First-principles data

Calculations on the band of the rock of CH3 bonded to C (mixed with the motion of the slab's own bonds; skeletal bend at Mo bonded to three N and Si; the 5th highest in wavenumber of 5 such; one mode per cell) at the reacting site after the step Si-H* + Mo(NtBu)2(NMe2)2 → Si-Mo(NtBu)2(NMe2)* + HNMe2 on Si(100)-(2×1)-H phase with all dimers doubly occupied as H–Si–Si–H (lateral cell size 1.2 nm²) with DFT-PBEsol (remark: the product may have lower forms; less sure, as it couples to atoms that were held) yield a band position (harmonic approximation) of 343 cm-1.
With DFT (r2SCAN), we obtain for the (F_{i}–In_{Ga}) defect complex in hexagonal GaN (charge -1, Cs symmetry, local vibrational mode: the 2nd highest of 7 found about its light atoms, mostly of atoms other than the defect's F) (remark: further local modes may be missing) a harmonic wavenumber ν̃ of 825 cm-1 and a ν̃_harm (¹⁴N → ¹⁵N at an N 2.33 Å from the defect F) of 805 cm-1.
Calculations on the (P_{In}–O_{P}) defect complex in zincblende InP in F-43m (charge +3, C3v symmetry, local vibrational mode: the 3rd highest of 5 found about its light atoms) with PBEsol at r²SCAN's lattice (remark: may lie within the host's longitudinal optical band) yield a harmonic wavenumber for a supercell of 64 lattice sites with single-k-point sampling of 350 cm-1.
With DFT (r2SCAN), we obtain for the point defect C_{O} in ordered Hf0.5Zr0.5O2 in Pc (polar orthorhombic phase, Hf and Zr in alternate (001) planes, charge +3, at a 4-fold site of O, C1 symmetry, local vibrational mode: the highest of 2) (remark: its lab check passed, but had no case like this) a harmonic wavenumber ν̃ of 1052 cm-1 and a vibrational frequency in the harmonic approximation with the defect's C labelled as ¹³C rather than ¹²C of 1027 cm-1.
Calculations on the band of the twist of BH2 bonded to two Ge (one mode per cell) at the reacting site after the step BH3(g) → BH2* + H* (at the two atoms of one dimer (bare Ge and bare Ge)) on clean Ge(001)-2×1 (2.6 nm² cell) with DFT-PBEsol (remark: other bonds also changed, which the equation doesn't show; the product may have lower forms) yield a band position (harmonic approximation) of 648 cm-1.
With DFT-PBEsol, we obtain for the band of the bend of OH bonded to Si (the lower in wavenumber of 2 such; 3 modes per cell) at the reacting site after the step In-O-H* + HfCl4 → In-O-HfCl3* + HCl (earlier: InMe3 binds at O-H and loses Me as CH4, then H2O replaces the grafted group's Me with OH, releasing CH4 (twice)) on α-cristobalite SiO2(101) surface with 4.9 single silanol groups per nm² (lateral cell size 1.6 nm²) (remark: such values missed their lab check in r2SCAN+rVV10; another conformer than in r2SCAN+rVV10; the product may have lower forms) an intensity-weighted centroid of the harmonic frequencies of 880 cm-1.
Calculations on the (H_{i}–V_{Zn}) defect complex in zincblende ZnSe (charge -1, C3v symmetry, local vibrational mode: the 2nd highest of 2, a bend or wag of H across its bond to Se, 2-fold degenerate) with DFT (r2SCAN) yield a harmonic wavenumber ν̃ of 488 cm-1, a harmonic wavenumber for a supercell of 64 lattice sites with single-k-point sampling of 510 cm-1 and a wavenumber ν̃ in the harmonic approximation for ²H on the defect's H site of 352 cm-1.
Calculations on the band of the C-C stretch of CH bonded to two C and Ru (mixed with the bend of CH bonded to two C and Ru; skeletal bend at Ru bonded to two C and 9 Ru; the 4th highest in wavenumber of 4 such; one mode per cell) at the reacting site after the step RuCp2 → Ru(C5H5)* + C5H5* on ruthenium(0001) carrying a quarter monolayer of oxygen in hcp hollows, (2×2) (lateral cell size 1.0 nm²) with r²SCAN+rVV10 (remark: such values missed their lab check in r2SCAN+rVV10; the product may have lower forms) yield a band position (harmonic approximation) of 1014 cm-1 and an ω_harm (D in place of H) of 978 cm-1.
With rev-vdW-DF2, we obtain for the band of the bend of OH bonded to Hf (one mode per cell) at the reacting site before the step O-H* + HfCl4 → O-HfCl3* + HCl on amorphous HfO2 surface carrying 6.7 × 10¹⁴ OH/cm² (lateral cell size 1.2 nm²) (remark: such values missed their lab check in r2SCAN+rVV10; one small patch, and a learned potential made the glass) a band position (harmonic approximation) of 818 cm-1.
Calculations on the (H_{i}–Sc_{Mg}) defect complex in B1 MgO (charge 0, C3v symmetry, local vibrational mode: the highest of 2) with RPBE at r²SCAN's lattice yield a harmonic wavenumber ν̃ of 1928 cm-1.
With r²SCAN+rVV10, we obtain for the band of the C-H stretch of CH2 bonded to C and N (the higher in wavenumber of 2 such; 2 modes per cell) at the reacting site after the step Si-H* + Hf(NEtMe)4 → Si-Hf(NEtMe)3* + HNEtMe on Si0.5Ge0.5(100)-(2×1), with one H on each dimer atom (1.2 nm² cell) (remark: one random arrangement of the alloy; the product may have lower forms) an intensity-weighted centroid of the harmonic frequencies of 3031 cm-1, an anharmonic frequency (Morse estimate) of 2895 cm-1 and an ω_harm (D in place of H) of 2242 cm-1.
With rev-vdW-DF2, we obtain for the band of the symmetric N-C stretch of CH3 bonded to N (one mode per cell) at the reacting site after the step SiMe3(NMe2) → SiMe3* + NMe2* on bare Rh(111) (1.0 nm² cell) (remark: such values missed their lab check in r2SCAN+rVV10; the product may have lower forms) a band position (harmonic approximation) of 893 cm-1.
Calculations on interstitial O next to interstitial O in bixbyite In2O3 in Ia-3 (charge -2, C1 symmetry, local vibrational mode: the 4th highest of 5, mostly of atoms other than the defect's O and O) with DFT (r2SCAN) (remark: its lab check passed, but had no case like this) yield a harmonic wavenumber ν̃ of 677 cm-1 and a harmonic wavenumber ν̃ of the doubly ¹⁸O-labelled defect (both ¹⁶O replaced) of 676 cm-1.
With r²SCAN+rVV10, we obtain for the band of the antisymmetric Si-N stretch of NH bonded to two Si (3 modes per cell) at the reacting site before the step N-H* + HfI4 → N-HfI3* + HI on (0001) face of beta-Si3N4 carrying 6.0 NH2 sites and 6.0 NH sites per nm² (lateral cell size 1.5 nm²) (remark: such values missed their lab check in r2SCAN+rVV10; less sure, as it couples to atoms that were held) an intensity-weighted centroid of the harmonic frequencies of 951 cm-1.
Calculations on the band of the N-C stretch of CH3 bonded to N (mixed with the N-C stretch of CH2 bonded to two Mo and N; one mode per cell) at the reacting site after the step NMe2* → MeN=CH2* + H* (earlier: NMe2 is adsorbed alone) on clean Mo(110) (lateral cell size 1.1 nm²) with r²SCAN+rVV10 (remark: such values missed their lab check in r2SCAN+rVV10; the product may have lower forms) yield a band position (harmonic approximation) of 1144 cm-1 and an ω_harm (D in place of H) of 1150 cm-1.
With r²SCAN+rVV10, we obtain for a loss peak (mostly the O-H stretch of OH bonded to Hf and two Zr) in the infrared difference spectrum (after less before, reacting groups only, field normal to the surface, 20 cm-1 line width) of the step O-HfCl3* + H2O → O-HfCl2(OH)* + HCl (earlier: HfCl4 binds at O-H and loses Cl as HCl) on hydroxylated monoclinic ZrO2(-111), with 4.5 bridging OH per nm² (1.3 nm² cell) (remark: such values missed their lab check in r2SCAN+rVV10; the product may have lower forms) a band position (harmonic approximation) of 3717 cm-1.
With HSE06 at r²SCAN's lattice, we obtain for the (Zr_{Al}–B_{Al}) defect complex in wurtzite AlN in P63mc (charge +1, C1 symmetry, local vibrational mode: the 2nd highest of 3 found about its light atoms, mostly of atoms other than the defect's B, in a phonon gap) (remark: its lab check passed, but had no case like this; the structure may be metastable in r2SCAN; the defect has a further local mode, which wasn't calculated) a harmonic wavenumber ν̃ of 602 cm-1.
Calculations on the (H_{i}–Si_{As}) defect complex in c-BAs (charge 0, Cs symmetry, local vibrational mode: the 2nd highest of 9) with HSE06 at r²SCAN's lattice yield a harmonic wavenumber for a supercell of 64 lattice sites with single-k-point sampling of 1094 cm-1.
Calculations on the band of the bend of OH bonded to two Al (the 3rd highest in wavenumber of 4 such; 4 modes per cell) at the reacting site after the step O-H* + MoCl5 → O-MoCl4* + HCl on hydroxylated (0001) surface of α-Al2O3 at a bridging OH coverage of 15.3 nm⁻² (lateral cell size 1.4 nm²) with rev-vdW-DF2 (remark: such values missed their lab check in r2SCAN+rVV10; the product may have lower forms) yield an intensity-weighted centroid of the harmonic frequencies of 869 cm-1.
With PBEsol at r²SCAN's lattice, we obtain for the (H_{i}–H_{i}) defect complex in cubic Sc2O3 in Ia-3 (charge 0, C1 symmetry, local vibrational mode: the highest of 4, mainly a stretch of H-H) (remark: the structure may be metastable in r2SCAN) a harmonic wavenumber ν̃ of 3969 cm-1.
Calculations on the band of the Ga-O stretch of OH bonded to Ga (the higher in wavenumber of 2 such; one mode per cell) at the reacting site before the step O-HfCl3* + H2O → O-HfCl2(OH)* + HCl (earlier: HfCl4 binds at O-H and loses Cl as HCl) on amorphous InGaZnO4 surface carrying 6.9 × 10¹⁴ OH/cm² (lateral cell size 1.2 nm²) with rev-vdW-DF2 (remark: such values missed their lab check in r2SCAN+rVV10; one small patch, and a learned potential made the glass; other bonds also changed, which the equation doesn't show) yield a band position (harmonic approximation) of 647 cm-1.
Calculations on the (H_{i}–Mg_{Ti}) defect complex in anatase TiO2 (charge -1, C1 but nearly Cs symmetry, local vibrational mode: the highest of 2, mainly a stretch of O-H) with PBEsol at r²SCAN's lattice yield a harmonic wavenumber ν̃ of 3462 cm-1.
Calculations on the band of the Si-H stretch of SiH bonded to two Ge and Si (2 modes per cell) at the reacting site before the step H* + H* → H2(g) (at the two atoms of one dimer (Si-H and Si-H)) on otherwise clean Si0.25Ge0.75(001)-2×1 (lateral cell size 2.5 nm²) with DFT-PBEsol yield an intensity-weighted centroid of the harmonic frequencies of 2092 cm-1.
With r²SCAN+rVV10, we obtain for the band of the bend of CH bonded to two C and Ir (mixed with the C-C stretch of CH bonded to two C and Ir; bend of CH bonded to two C and Pt; the 4th highest in wavenumber of 6 such; one mode per cell) at the reacting site after the step Pt(MeCp)Me3 → Pt(MeCp)Me2* + Me* on clean Ir(111) (lateral cell size 1.0 nm²) (remark: such values missed their lab check in r2SCAN+rVV10; other bonds also changed, which the equation doesn't show; the product may have lower forms) a band position (harmonic approximation) of 941 cm-1.